C₁₄H₁₁FN₂O₃ in Cc was studied in HSE06 hybrid DFT, where its theoretical band gap equals 2.56 eV. Within HSE06 hybrid DFT, Na4FeIn3O8 in R-3m is found to have a theoretical band gap of 3.50 eV.